Simulation summary

crystal & system & method & remark & result \\
\hline
reaction Cu(dmap)2* → Cu(CH3N(CH3)CH2CH(CH2)O)(dmap)* + H* on Al-terminated θ-CuAl2(001) & dmap: 1-dimethylamino-2-propoxide & r2SCAN+rVV10//rev-vdW-DF2 & the same calculation in rev-vdW-DF2 missed its lab check; a bond is so stretched that an adsorbate may be little more than its pieces & ETS − EIS, with the adsorbed reactant as initial state 1.95 eV \\
reaction Ir(EtCp)(chd)* → Ir(chd)* + (EtCp)* on Ir(111) precovered with 5.6 CO per nm² & 1.61 nm² cell, chd: 1,3-cyclohexadiene & r2SCAN+rVV10//rev-vdW-DF2 & the same calculation in rev-vdW-DF2 missed its lab check on clean surfaces' barriers; DFT didn't follow the whole path; the saddle is mainly another motion than the bond's breaking & ETS − EIS, with the adsorbed reactant as initial state 0.33 eV \\
reaction Zr(CH3)* → Zr* + CH3* on Al-terminated D023-ZrAl3(110) & - & RPBE//rev-vdW-DF2 & the saddle has no imaginary mode on a rigid slab & ETS − EIS, with the adsorbed reactant as initial state 1.06 eV \\
AlI3* → AlI2* + I* on the Al-terminated Al3Ti(110) surface with 8.6 CH3/nm² preadsorbed & cell cross-section 1.4 nm^2 & RPBE//rev-vdW-DF2 & the layer has a lower arrangement that the search missed; the layer is metastable; only an estimate, as no saddle converged; the reactant is unbound in this method, so this means little & ETS − EIS, with the adsorbed reactant as initial state 4.18 eV \\
reaction SiCl4* → SiCl3* + Cl* on Si-terminated CoSi2(111) precovered with 2.7 Me-amd per nm² & 1.49 nm² cell, Me-amd: N,N'-dimethylacetamidinate & RPBE//rev-vdW-DF2 & the layer has a lower arrangement that the search missed; the barrier may be too low, as DFT didn't follow the whole path & ETS − EIS, with the adsorbed reactant as initial state 1.22 eV; energy of the activated complex relative to the reactant in the gas phase 1.06 eV \\
TiBr2* → TiBr* + Br* on the Si/Ti-terminated C54-TiSi2(131) surface (lattice parameters a < b < c) & - & rev-vdW-DF2 & this method missed its lab check; the saddle has no imaginary mode on a rigid slab & ETS − EIS, with the adsorbed reactant as initial state 0.95 eV \\
RuF5(ads) → RuF4(ads) + F(ads) on Ru(0001) at a CH3 precoverage of 5.9 nm⁻² & cell cross-section 1.02 nm^2 & optB88-vdW//rev-vdW-DF2 & the same calculation in rev-vdW-DF2 missed its lab check on clean surfaces' barriers & ETS − EIS, with the adsorbed reactant as initial state 0.64 eV; energy of the activated complex relative to the reactant in the gas phase -4.01 eV; ΔΔE_TS (covered − clean, each vs. gas phase) 0.22 eV \\
SiH2I2* → SiHI2* + H* step on CsCl-type RuSi(110) with Ru/Si termination and a PF3 precoverage of 3.1 nm⁻² & cell cross-section 0.97 nm^2 & optB88-vdW//rev-vdW-DF2 & the same calculation in rev-vdW-DF2 missed its lab check on clean surfaces' barriers; it may split as it lands & ETS − EIS, with the adsorbed reactant as initial state 0.05 eV \\
the reaction CO2* → CO* + O* on Al-terminated RuAl(100) precovered with 11.2 CO per nm² & 1.07 nm² cell & rev-vdW-DF2 & this method missed its lab check on clean surfaces' barriers; an adsorbed state may be short-lived; the layer rearranges into a higher form than its reference, and a lower one may exist & ETS − EIS, with the adsorbed reactant as initial state 0.96 eV \\
elementary step HI* → H* + I* on the Si-terminated TaSi2(10-12) surface bearing 6.5 pre-adsorbed I per nm² & cell cross-section 1.53 nm^2 & r2SCAN+rVV10//rev-vdW-DF2 & the same calculation in rev-vdW-DF2 missed its lab check on clean surfaces' barriers; the surface itself rearranges; an adsorbed state may be short-lived; the barrier may be too high, as the path starts above the reactants' lowest state; the layer rearranges into a higher form than its reference, and a lower one may exist; the search may have missed a lower arrangement of the layer & ETS − EIS, with the adsorbed reactant as initial state 1.29 eV \\
reaction Rh(acac)(cod)* → Rh(CH3C(O)CHC(CH2)O)(cod)* + H* on Rh(100) & acac: acetylacetonate, cod: 1,5-cyclooctadiene & r2SCAN+rVV10//rev-vdW-DF2 & the same calculation in rev-vdW-DF2 missed its lab check & ETS − EIS, with the adsorbed reactant as initial state 0.49 eV; energy of the activated complex relative to the reactant in the gas phase -3.51 eV \\
the reaction Rh(Cp)* → Rh(cyclo[CCHCHCHCH])* + H* on Al/Rh-terminated RhAl(110) precovered with 4.9 AlCl per nm² & 1.01 nm² cell & rev-vdW-DF2 & this method missed its lab check on clean surfaces' barriers; an adsorbed state may be short-lived & ETS − EIS, with the adsorbed reactant as initial state 1.47 eV; reverse activation barrier from the separately adsorbed products 0.65 eV \\